| Formula | Space group | Case | Method | Remark | Substitution energy [eV] |
|---|---|---|---|---|---|
| Ca6Sn2NF | I4/mmm | Ge_Sn, 1 of 6 replaced | r2SCAN | - | 0.52 |
| Ga2AlAs3 | C222_1 | Zn_Ga (site 1 of 2), 1 of 8 replaced | r²SCAN+SOC | - | 0.88 |
| Sc3CuZn3Si2 | P31m | In substituting for Si, 1 in 6 | HSE06 | - | 1.28 |
| Ta3RhCo8 | P2/m | V substituting for Ta (next to 12 Co), 1 in 6 | PET-OMat-S (machine-learned potential) | - | 0.49 |
| La3NiIn5 | P31m | Tl_In (9-fold site), 1 of 15 replaced | r2SCAN | - | 0.23 |
| La2Ru2GeSi | P4mm | Pb_Si, 1 of 4 replaced | PET-OMAD-S (machine-learned potential) | - | 1.77 |
| melilite-type Sr2MnGe2OS6 | - | P_O, 1 of 4 replaced | PBEsol | not the ground state | 4.80 |
| BaMg6Sn2 | P4/mmm | Li_Mg (14-fold site), 1 of 24 replaced | rev-vdW-DF2 | doubtful: it includes the strain energy of another functional's geometry | -0.32 |
| Co3Si | P6_3/mmc | W_Si, 1 of 6 replaced | PET-OMat-S (machine-learned potential) | - | 0.98 |
| Pt3Ag | I4/mmm | Cd_Ag, 1 of 8 replaced | HSE06 | - | -1.15 |
| SC16 GaAs | - | Sn_Ga, 1 of 32 replaced | r²SCAN+SOC | doubtful: it includes the strain energy of another functional's geometry | 0.94 |
| Na2ThF6 | P321 | S_F (3-fold site), 1 of 18 replaced | SevenNet-l3i5 (machine-learned potential) | - | 5.44 |